{"formula": "α-quartz SiO₂(0001) with 9.7 geminal silanols per nm² after 9.7 OH per nm² were exchanged for F", "case": "one impact of a neutral 25 eV Ar atom, normal-incidence trajectory, lateral offset 1.19 Å from F (1.3 Å above top) and 1.39 Å from Si (at top), T = 0 K, depths from the top host atom (positive into the slab)", "xc": "r²SCAN molecular dynamics", "remark": "one trajectory, not a mean", "kinetic energy of the slab (at 282.9 fs) [eV]": 6.46}